Computed values

1. zinc blende GeSi, vanadium replacing Si, ordered model, charge -1, 2 unpaired electrons: r²SCAN + T-matrix (remark: not checked against measurements; leaves out scattering by the defect's spin or reorientation; the real, disordered material conducts heat much less well) lowest resonance frequency of phonon scattering from scattering phase shifts, sharp and broad resonances alike 2.7 THz
2. zinc blende BP (F4̄3m, #216), Ga_B defect, neutral: HSE06 (partly with r²SCAN force constants) + T-matrix (remark: not checked against measurements) lowest resonance frequency of phonon scattering from scattering phase shifts, sharp and broad resonances alike 4.8 THz
3. zinc blende InP (F4̄3m, #216), C_In defect, charge -1, C relaxed off the site: HSE06 (partly with r²SCAN force constants) + T-matrix (remark: not checked against measurements; the defect's scattering is probably a little low; a charged defect's resonance can depend on the cell's size; rough, as its electronic state depends on the k-points) lowest resonance frequency of phonon scattering from scattering phase shifts, sharp and broad resonances alike 3.1 THz
4. ZnInGaO4 (R3m), P on O's site, ordered model, (3 Ga + 1 Zn)-coordinated O site, charge +1, P relaxed off the site: r²SCAN + T-matrix (remark: not checked against measurements; the defect's scattering is probably a little low; a charged defect's resonance can depend on the cell's size; the real, disordered material conducts heat much less well) lowest resonance frequency of phonon scattering from scattering phase shifts, sharp and broad resonances alike 2.2 THz
5. rutile GeO₂ (P4₂/mnm, #136), In_Ge defect, charge -1: HSE06 (partly with r²SCAN force constants) + T-matrix (remark: not checked against measurements; the defect's scattering is probably a little low; a charged defect's resonance can depend on the cell's size) lowest resonance frequency of phonon scattering from scattering phase shifts, sharp and broad resonances alike 3.4 THz
6. C (Fd-3m), Cd on C's site, charge -2: HSE06 (partly with r²SCAN force constants) + T-matrix (remark: not checked against measurements; from a small supercell, whose images affect the defect strongly) lowest resonance frequency of phonon scattering from scattering phase shifts, sharp and broad resonances alike 6.0 THz
7. cubic BAs, N_As defect, charge -1, 1 unpaired electron, N relaxed off the site: r²SCAN + T-matrix (remark: not checked against measurements; leaves out scattering by the defect's spin or reorientation) lowest resonance frequency of phonon scattering from scattering phase shifts, sharp and broad resonances alike 6.9 THz
8. β-Ga₂O₃ (C2/m, #12), Zr_Ga defect, octahedral Ga site, charge +1: r²SCAN + T-matrix (remark: not checked against measurements; the defect's scattering is probably a little low; a charged defect's resonance can depend on the cell's size) lowest resonance frequency of phonon scattering from scattering phase shifts, sharp and broad resonances alike 2.9 THz
9. 3C-SiC (F-43m), interstitial Ni, neutral: HSE06 (partly with r²SCAN force constants) + T-matrix (remark: not checked against measurements) lowest resonance frequency of phonon scattering from scattering phase shifts, sharp and broad resonances alike 4.9 THz
10. diamond-cubic Ge (Fd-3m), Li on Ge's site, charge -1, 2 unpaired electrons: HSE06 (partly with r²SCAN force constants) + T-matrix (remark: not checked against measurements; leaves out scattering by the defect's spin or reorientation; rough, as its electronic state depends on the k-points; rough, as an atom is too loosely held to be harmonic) lowest resonance frequency of phonon scattering from scattering phase shifts, sharp and broad resonances alike 1.2 THz
11. diamond cubic Si, C_Si defect, neutral: r²SCAN + T-matrix (remark: not checked against measurements) lowest resonance frequency of phonon scattering from scattering phase shifts, sharp and broad resonances alike 7.1 THz
12. wurtzite BeO (P6₃mc, #186), C_Be defect, charge +2: PBEsol (partly with r²SCAN force constants) + T-matrix (remark: not checked against measurements; the defect's scattering is probably a little low; a charged defect's resonance can depend on the cell's size) lowest resonance frequency of phonon scattering from scattering phase shifts, sharp and broad resonances alike 13 THz